Al2SbAs in P-4m2, F on Sb's site, an ordered alloy by r²SCAN+rVV10 => nearest-neighbour F–Al distance, charge state +2 1.88 angstrom, F off-site displacement, q = +2 1.20 angstrom, nearest-neighbour F–Al distance, charge state 0 1.88 angstrom, F off-site displacement, q = 0 1.43 angstrom
GaAl3P4 in P-43m, F on P's site, an ordered alloy by DD-RSH-CAM => nearest-neighbour F–Al distance, charge state +2 1.89 angstrom, F off-site displacement, q = +2 0.83 angstrom, nearest-neighbour F–Al distance, charge state 0 1.85 angstrom, F off-site displacement, q = 0 1.23 angstrom, nearest-neighbour F–Al distance, charge state -2 1.74 angstrom, F off-site displacement, q = -2 1.36 angstrom
ordered AlSb0.125As0.875 in F-43m, point defect F_Sb, atomically ordered alloy by DD-RSH-CAM => nearest-neighbour F–Al distance, charge state +2 1.89 angstrom, F off-site displacement, q = +2 0.91 angstrom, nearest-neighbour F–Al distance, charge state 0 1.85 angstrom, F off-site displacement, q = 0 1.28 angstrom